| Crystal | Space group | Theory | Remark | Mixing energy relative to TiNb$_2$Mn$_3$ and TiTa$_2$Mn$_3$ in the P4/mmm structure [meV atom⁻¹] |
|---|---|---|---|---|
| Ti$_2$Ta$_3$NbMn$_6$ | I4mm, #107 | GAM | doubtful: it includes the strain energy of another functional's geometry | 0.802 |